Simulation summary

Mn3CdGe2 (space group P6/mmm) / MACE-MPA-0 (machine-learned potential) (remark: doubtful: it relaxed to a cell whose proportions differ from the given one's by over 8%) / Voigt–Reuss–Hill shear modulus: 54.18 GPa / VRH Young's modulus: 133.5 GPa / elastic constant C11: 154.3 GPa / elastic constant C12: 43.78 GPa / elastic constant C13: 49.29 GPa / elastic constant C33: 154.3 GPa